| Compound | Theory | Remark | ETS − EIS, with the reactants adsorbed separately as the initial state [eV] |
|---|---|---|---|
| CH2C(C)C(C)CHO* + O* → CH2C(C)C(C)CO* + OH* on Ru(0001) | optB88-vdW//rev-vdW-DF2 | the same calculation in rev-vdW-DF2 missed its lab check | 1.79 |
| conversion of surface-bound Al(CH3)2 and MoOCl3 into surface-bound Al(CH3)2Cl and MoOCl2 on Mo(110) | RPBE//rev-vdW-DF2 | further bonds break past the saddle | 0.18 |
| the reaction AlH(CH3)2Cl* + Rh(CO)2* → Rh(CH3)(CO)2* + AlH(CH3)Cl* on Al/Rh-terminated RhAl(110) | rev-vdW-DF2 | this method missed its lab check; a bond is so stretched that an adsorbate may be little more than its pieces; the barrier may be far too high, as the path may not begin at the reactant's lowest pose | 1.20 |
| the reaction TiF4* + SiCl3* → TiF3* + SiCl3F* on Si-terminated C49-TiSi2(021) (axes a < c < b) | rev-vdW-DF2 | this method missed its lab check; the saddle is only one stage's, and another may be higher; DFT didn't follow the whole path | 0.68 |
| CH2C(O)CHC(CH)O* + O* → CH2C(O)CHC(C)O* + OH* on Rh(211) | rev-vdW-DF2 | this method missed its lab check | 1.43 |
| step from cyclo[CH(O)CH2CH2CHCHCH2CH2CH]* and O* (initial state) to cyclo[CCH(O)CH2CH2CHCHCH2CH2]* and OH* (final state) on the Ir(111) facet | r2SCAN+rVV10//rev-vdW-DF2 | the same calculation in rev-vdW-DF2 missed its lab check | 1.21 |
| H2(ads) + I(ads) → HI(ads) + H(ads) on Al-terminated Al3Ti(110) | RPBE//rev-vdW-DF2 | - | 1.53 |
| reaction between adsorbed PtF and adsorbed H giving adsorbed Pt and adsorbed HF on Si-terminated PtSi(011) (indexed with b < a < c) | optB88-vdW//rev-vdW-DF2 | the same calculation in rev-vdW-DF2 missed its lab check | 1.31 |
| conversion of surface-bound N(CH3)2 and CH3OH into surface-bound HN(CH3)2 and CH3O on W(110) | RPBE//rev-vdW-DF2 | - | 0.41 |
| the reaction Sc(CH3)Cl2* + H* → ScCl2* + CH4* on Al/Sc-terminated Al3Sc(111) | r2SCAN+rVV10//rev-vdW-DF2 | the same calculation in rev-vdW-DF2 missed its lab check; the saddle is only one stage's, and another may be higher; DFT didn't follow the whole path | 0.82 |
| elementary step Ru(CH3)Cl(CO)3(ads) + H(ads) → RuCl(CO)3(ads) + CH4(ads) on the Al-terminated (100) surface of RuAl | r2SCAN+rVV10//rev-vdW-DF2 | the same calculation in rev-vdW-DF2 missed its lab check | 1.01 |
| reaction Mo((CH3)3CNH)N* + H* → MoN* + (CH3)3CNH2* on Mo/N-terminated β-Mo2N(001) | RPBE//rev-vdW-DF2 | the saddle is only one stage's, and another may be higher; DFT didn't follow the whole path | 1.87 |
| H2(ads) + I(ads) → HI(ads) + H(ads) on Al-terminated Al3Ta(110) | rev-vdW-DF2 | this method missed its lab check | 1.59 |
| TiCl4* + AlCl3* ⟶ AlCl4* + TiCl3* step at the Al-terminated γ-TiAl (110) slab | RPBE//rev-vdW-DF2 | close to its periodic image, so may depend on the cell's size | 1.17 |
| surface reaction Co(CH2CHCH2)(ads) + H(ads) → Co(ads) + CH3CHCH2(ads) on Co(0001) | r2SCAN+rVV10//rev-vdW-DF2 | the same calculation in rev-vdW-DF2 missed its lab check | 1.14 |
| reaction H2O* + O* → 2 OH* on Si-terminated IrSi(011) (axes b < a < c) | optB88-vdW//rev-vdW-DF2 | the same calculation in rev-vdW-DF2 missed its lab check; the top lies below the separated reactants or products | -0.05 |